* VPd$_5$P (No. 123): r²SCAN+SOC orbital magnetic moment of vanadium with spins along c 0.006 μB, vanadium orbital moment m$_{orb}$ for S ∥ a 0.004 μB
* cubic InP(100) on top of tetragonal AlGaAs$_2$(001) [zincblende (100)], lattice match 4: r²SCAN+rVV10 work of separation W$_{sep}$ 2.49 J/m²
* Sr3CuN2 (C2/c): r²SCAN V$_{zz}$(Cu) -12.9 ×10²¹ V/m², copper electric field gradient (EFG) asymmetry parameter 0.10, magnitude of the Cu quadrupole coupling constant 68.4 MHz, maximum copper nuclear quadrupole resonance (NQR) frequency 34.3 MHz, V$_{zz}$(N) -1.79 ×10²¹ V/m², nitrogen electric field gradient (EFG) asymmetry parameter 0.70
* Ba3Au2Sn2 (C2/m): r²SCAN V$_{zz}$(Au) 40.1 ×10²¹ V/m², gold electric field gradient (EFG) asymmetry parameter 0.45, magnitude of the Au quadrupole coupling constant 531 MHz, maximum gold nuclear quadrupole resonance (NQR) frequency 274 MHz
* ZnBeSe2 (Cm): r²SCAN √⟨u_a²⟩ of Se at 298 K 0.084 Å, RMS atomic displacement (Se, b axis, 298 K) 0.086 Å, rms displacement of Se along c at 298 K 0.084 Å
* MnCu$_2$Au$_2$ (No. 12): r²SCAN+SOC m$_{orb}$(Mn) for M ∥ [0.34 0 1] -0.010 μB, m$_{orb}$(Mn) for M ∥ b 0.000 μB
* interface between NbN and ZnS(001): r²SCAN interface energy 0.54 J/m²
* FeCo$_{14}$Ni (No. 38): r²SCAN+SOC m$_{orb}$(Fe) for M ∥ b 0.061 μB, orbital magnetic moment of iron with spins along c 0.055 μB
* interface between MoN and InP(110): r²SCAN interface energy -0.01 J/m²
* Ru$_2$FeGa (No. 123): r²SCAN+SOC magnetocrystalline anisotropy constant -0.63 MJ/m³, magnetic anisotropy ΔE -0.21 meV per magnetic atom
* SrAl2O4 (Ama2): r²SCAN (remark: signs depend on the cell's orientation) nonlinear optical coefficient d$_{32}$ -0.56 pm/V, nonlinear optical coefficient d$_{31}$ -0.45 pm/V, nonlinear optical coefficient d$_{33}$ 0.37 pm/V
* Y$_3$Mg$_2$VS$_8$ (No. 166): r²SCAN+SOC m$_{orb}$(V) for M ∥ [0.04 −0.04 1] -0.033 μB
* ZrNbMn$_2$ (No. 139): r²SCAN+SOC orbital magnetic moment of manganese with spins along c -0.002 μB, manganese orbital moment m$_{orb}$ for S ∥ a 0.003 μB
* Ta$_2$RhAu (No. 123), gold-197 Mössbauer spectra: r²SCAN electric quadrupole splitting at the gold nucleus -2.56 mm/s, V$_{zz}$(Au) -24.2 ×10²¹ V/m², gold electric field gradient (EFG) asymmetry parameter 0.00
* Ca2Pt3AuGe4 (P-4m2), 197Au Mössbauer spectrum: r²SCAN electric quadrupole splitting at the gold nucleus 0.72 mm/s, V$_{zz}$(Au) 6.77 ×10²¹ V/m², gold electric field gradient (EFG) asymmetry parameter 0.00
* Ag$_2$ZnZr$_2$F$_{14}$ (No. 12): r²SCAN zinc electric field gradient (EFG) asymmetry parameter 0.77